DFT results

HSE06 at r²SCAN's lattice predicts that interstitial H next to interstitial H in CuAu-I ordered InGaAs2 (P-4m2) (In and Ga in alternate (001) planes (the real alloy is mostly random), charge 0, Cs symmetry) has a H-H bond distance at the defect in a 64-site cell with one k-point of 0.752 Å.